When the Rh-Ni-Al compound RhNi$_{2}$Al$_{3}$ (P4/mmm, #123) is calculated with PET-OMat-S (machine-learned potential), the bulk modulus B is 168 GPa.